Computed values

LDA run on Sc3SiTe2 [C2/m], (010) surface, 12.0 Å film finished: E_vac − E_F = 3.7 eV